Task: estimate the r2SCANh result for Mg4VO5 in R-3m.
Answer: calculated least direct gap 3.32 eV, density 4.06 g/cm³ and energy above competing phases -4 meV/atom

Q: What does r2SCANh give for SrMg₂N₂ in P3̄m1, trigonal?
A: The calculated least direct gap is 3.06 eV, the calculated band gap with spin-orbit coupling is 3.06 eV, the density is 3.83 g/cm³ and the energy above competing phases is -32 meV/atom.

Task: estimate the HSE06 result for Kurrol's salt (NaPO₃) in P2₁/c, monoclinic.
Answer: calculated least direct gap 7.06 eV

Task: estimate the HSE06 result for Y₂Te₃ in Fddd, orthorhombic.
Answer: calculated least direct gap 1.17 eV